Calculated properties

r2SCAN+rVV10 predicts that Ta (110) on top of diamond-type C (111) (remark: this method failed its lab check) has a reversible work per unit area to separate the interface into two free surfaces of 3.02 J m-2, an interfacial work of adhesion (bounded above by 2γ of the metal) of 3.02 J m-2 and a contact angle θ of 87 deg.

a dielectric-dependent hybrid + spin-orbit coupling predicts that the interface of PbSnO$_{3}$ with PbZrO$_{3}$ (substrate: NdScO$_{3}$(001)) (remark: this method failed a lab check: barrier for electrons) has an E$_{c}$(PbZrO$_{3}$) - E$_{c}$(PbSnO$_{3}$) of 0.550 eV.

r2SCAN+rVV10 predicts that tetragonal BaHI (001) with an InSe (0001) (P$\bar{6}$m2) overlayer has a work per unit area to separate the interface into two free surfaces of 0.18 J m-2, a smallest cross-interface atomic separation of 3.78 Å and an interface dipole potential step ΔV of 0.14 eV.

r2SCAN+rVV10 predicts that cubic BaTe (100) with a cubic LaRu$_{2}$ (100) overlayer (remark: this method failed a lab check: work of separation) has a work per unit area to separate the interface into two free surfaces of 1.13 J m-2.

r2SCAN+rVV10 gives Ru (0001) on top of ScB$_{2}$ (10$\bar{1}$1) a reversible work per unit area to separate the interface into two free surfaces of 4.24 J m-2, an interfacial work of adhesion (bounded above by 2γ of the metal) of 4.24 J m-2, a contact angle θ of 72 deg and an interfacial distance of 1.76 Å.

DFT (r2SCAN) predicts that a-HfO$_{2}$ with a crystalline Re$_{3}$Ru metal gate (remark: a learned potential made the glass) has a work function of the separated electrode of 4.989 eV and an unrelaxed interfacial separation energy per unit area of 1.956 J m-2.

r2SCAN+rVV10 with HSE06 band edges predicts that an orthorhombic GeS (100)/tetragonal AgYTe$_{2}$ (101) heterostructure has an E$_{v}$(GeS) - E$_{v}$(AgYTe$_{2}$) of -0.20 eV and an E$_{c}$(GeS) - E$_{c}$(AgYTe$_{2}$) of 0.05 eV.

r2SCAN+rVV10 with HSE06 band edges gives P6/mmm VB2(10-12) on P-1 In4Sn3O12(001) (remark: this method failed a lab check: a barrier's change between two metals on one substrate) an E$_{c}$ − E$_{F}$ at the interface of -0.47 eV and an E$_{F}$ − E$_{v}$ at the interface of 3.25 eV.

r2SCAN+rVV10 predicts that tetragonal BaSe$_{3}$ (100) with a tetragonal HfH$_{2}$ (101) overlayer has a smallest cross-interface atomic separation of 2.40 Å and an interface dipole potential step ΔV of -1.89 eV.

HSE06 + spin-orbit coupling gives the interface of InAs$_{0.8125}$P$_{0.1875}$ with GaSb (substrate: GaSb(001)) an E$_{c}$(GaSb) - E$_{c}$(InAs$_{0.8125}$P$_{0.1875}$) of 0.789 eV, an E$_{v}$(InAs$_{0.8125}$P$_{0.1875}$) - E$_{v}$(GaSb) of -0.593 eV, a calculated band gap of InAs$_{0.8125}$P$_{0.1875}$ of 0.393 eV and a calculated band gap of GaSb of 0.589 eV.

r2SCAN with HSE06 band edges predicts that TaPt3 on Si(111) (remark: this method failed its lab check) has an E$_{c}$ − E$_{F}$ at the interface of 0.67 eV and an E$_{F}$ − E$_{v}$ at the interface of 0.45 eV.

r2SCAN+rVV10 gives fcc Cu (100) with a tetragonal LaOBr (001) overlayer (remark: an idealized interface; this method failed its lab check) an inverse interfacial capacitance density including ionic relaxation of 1.0 m²/F and a ΔEOT (relaxed ions) of 0.3 Å.